DFT results

## PbZn3TeSeS2 (space group Pm)
HSE06 results
formation energy: -0.6 eV per atom